[PBEsol] cubic Ti3BPb in Pm-3m, #221: theoretical density = 7.533 g cm⁻³, avg. NN distance rNN = 2.330 Å, unit cell dimension a = 4.304 Å, ⟨d⟩ from the Ti site to its 2 NNs = 2.152 Å
[PBEsol] trigonal molybdenum tantalum carbide MoTaC2 in P-3m1, #164: theoretical density = 11.50 g cm⁻³, avg. NN distance rNN = 2.216 Å, unit cell dimension a = 2.976 Å, unit cell dimension c = 5.668 Å, ⟨d⟩ from the Ta site to its 6 NNs = 2.250 Å